A (110)-oriented film of Co2NbMg (about 11 Å thick, with Ga for the outermost Mg) was studied in r²SCAN, where its DOS near EF (about ±0.2 eV) equals 0.539 states/eV per atom, its near-EF spin polarization equals 38.09 % and its highest spin moment of any atom equals 1.470 μB.